First-principles data

Crystal  Symmetry  Functional  Result
Hf2Co3Cu4  Fmmm, orthorhombic  DFT-r2SCAN  resistivity times mean free path along worst axis 17.2 ×10⁻¹⁶ Ω m²; spin polarisation of current -3 %
LaYGaSn  Amm2, orthorhombic  DFT-r2SCAN  field gradient Vzz (Ga) -5.24 ×10²¹ V/m²; field gradient's asymmetry (Ga) 0.55; quadrupole coupling size (Ga) 21.7 MHz; highest NQR line (Ga) 11.4 MHz; field gradient Vzz (Sn) -8.25 ×10²¹ V/m²; field gradient's asymmetry (Sn) 0.97
NiCo5O12  P-1, triclinic  r2SCAN+U+rVV10  field gradient Vzz (Ni) -2.84 ×10²¹ V/m²; field gradient's asymmetry (Ni) 0.19; quadrupole coupling size (Ni) 11.1 MHz; highest NQR line (Ni) 5.59 MHz
Sc2MgZr3  Cmcm, orthorhombic  DFT-r2SCAN  nearest neighbours (Zr–Zr) 3.10 Å; nearest neighbours (Sc–Zr) 3.12 Å; nearest neighbours (Sc–Mg) 3.21 Å; nearest neighbours (Sc–Sc) 3.22 Å
Cs4MnSbCl12  P4/mmm, tetragonal  DFT-HSE06  sizes of the largest moments within atomic spheres (Mn) 3.75 μB
Y3BS2  Fddd  DFT-r2SCAN  states at the Fermi level 0.19 per eV per atom
Tm2S2ICl  Pmm2, orthorhombic  r2SCAN+rVV10  mean electron mass 0.69 electron masses
Y4AlGe4  C2/m, monoclinic  DFT-r2SCAN  permittivity at 633 nm (ε1) 9.8; permittivity at 633 nm (ε2) 18
C9H6BrClS  P2_1/c, monoclinic  r2SCAN+rVV10  calculated least direct gap 3.28 eV
EuCd(OH)2Cl2  P3m1, trigonal  DFT-r2SCAN  absorption of a small sphere in water (400 to 700 nm) 4.0 μm²/μm³; absorption of a small sphere in water (700 to 1350 nm) 1.8 μm²/μm³
Ta2Ni3Ga  P63/mmc  DFT-r2SCAN  log moment slope with log volume 2.47; hydrostatic bulk modulus 217 GPa
YCoGe2  Cmcm  DFT-r2SCAN  permittivity at 633 nm (ε1) 2.9; permittivity at 633 nm (ε2) 12
CrRh3  Pm-3m, cubic  DFT-r2SCAN  states at the Fermi level per eV per atom of its element (Cr 3d) 0.80; states at the Fermi level per eV per atom of its element (Rh 4d) 0.89
YIr2Ga3  Cmcm, orthorhombic  DFT-r2SCAN  electrons per atom (filled shells, Ga 4p) 2.2; band centre from the Fermi level (filled shells, Ga 4p) -4.05 eV
natisite-type lithium titanosilicate  -  r2SCAN+SOC  r2SCAN gap with the coupling 3.84 eV
Sr2Ag2Al3  C2/m, monoclinic  DFT-r2SCAN  interband ε2 (3 eV) 9.7; interband ε2 (5 eV) 3.6
K4P21I  Cmcm, orthorhombic  r2SCAN+rVV10  energy above hull 0.0 meV/atom; cohesive energy 3.42 eV/atom; density 2.29 g/cm³; formation energy with spin-orbit coupling -0.354 eV/atom
CaLa5Y4  P4/mmm, tetragonal  DFT-r2SCAN  log moment slope with log volume 0.88; hydrostatic bulk modulus 28.5 GPa
MnNi5S  P4/mmm, tetragonal  DFT-r2SCAN  bulk modulus 177 GPa
La4SbAs2  Cmcm, orthorhombic  r2SCAN+rVV10  elastic constant (C44) 21.9 GPa; elastic constant (C55) 28.4 GPa; elastic constant (C66) 44.7 GPa
Na4Pa3TaN8  R-3m, rhombohedral  r2SCAN+SOC  valence spin splitting 0.00 meV; valence spin splitting coefficient α 0.00 eV Å; conduction spin splitting 0.00 meV; conduction spin splitting coefficient α 0.00 eV Å
PbMgCr2O8  P-3m1, trigonal  DFT-HSE06  calculated least direct gap 3.64 eV; calculated band gap with spin-orbit coupling 3.43 eV; calculated least direct gap with spin-orbit coupling 3.46 eV
Rb3AcSb2O6  P-3m1, trigonal  r2SCAN shifted to the HSE06 gap  refractive index at 589 nm (across c) 1.90; refractive index at 589 nm (along c) 1.82
NiRh6Ga  C2/m, monoclinic  DFT-r2SCAN  magnetisation 0.18 T; spin polarisation at Fermi level -6 %
Cu4ZrTe4  I-42m, tetragonal  r2SCAN+rVV10  nearest neighbours (Cu–Te) 2.59 Å; nearest neighbours (Zr–Te) 2.74 Å
CaBi2O4  Imma, orthorhombic  r2SCAN+SOC  r2SCAN gap with the coupling 1.49 eV
Mn3FeN3  P6_3/mmc, hexagonal  DFT-r2SCAN  electrons per atom (filled shells, Mn 3d) 5.3; band centre from the Fermi level (filled shells, Mn 3d) -3.51 eV; electrons per atom (filled shells, Fe 3d) 6.3; band centre from the Fermi level (filled shells, Fe 3d) -3.46 eV; electrons per atom (filled shells, N 2p) 4.4; band centre from the Fermi level (filled shells, N 2p) -5.34 eV
AuScSnTe3  P21/m  r2SCAN+rVV10  electrons per atom (filled shells, Sn 5p) 1.8; electrons per atom (filled shells, Te 5s) 1.8; band centre from the valence band top (filled shells, Te 5s) -11.51 eV; electrons per atom (filled shells, Te 5p) 4.5; band centre from the valence band top (filled shells, Te 5p) -2.92 eV
TlRuH2Cl8  P-1, triclinic  r2SCAN+rVV10  Neel temperature 17 K; mean field temperature 24 K; Curie Weiss temperature -23 K; magnon bandwidth 13 meV; fastest magnon speed 7.9 km/s; slowest magnon speed 5.5 km/s
C4H8N3O3P  P2_1, monoclinic  r2SCAN+rVV10  electron mass (along a) 0.90 m_e; electron mass (normal to the ab plane) 2.0 m_e; electron mass (along b) 18 m_e
Y8RhPd2  C2/m, monoclinic  DFT-r2SCAN  Curie Weiss temperature 35 K
RbNaTe  P4/nmm, tetragonal  r2SCAN+rVV10  mean electron mass 0.25 electron masses